Simulation summary

Formula  Space group  System  Method  Calculated electronic band gap [eV]
hexagonal YbPt<sub>2</sub>B(11-20)  #180  3.6 Å thick film  DFT-PBEsol  0.00
orthorhombic Mg<sub>3</sub>MoN<sub>3</sub>  #63  -  PBEsol+DMFT  0.00